DD-PBE0 on HSE06 geometries predicts that a vacancy of Al next to interstitial H in α-Al2O3 in R-3c (charge 0, spin 1, about C1 symmetry, nucleus: Al with 6 O at 1.82 to 1.99 Å, 4.91 Å from the atom with the most spin) (remark: the ground state is unsure) has a ²⁷Al quadrupolar coupling constant of 3.28 MHz and a spin-up minus spin-down electron count in the atom's Voronoi cell of -0.007 electrons.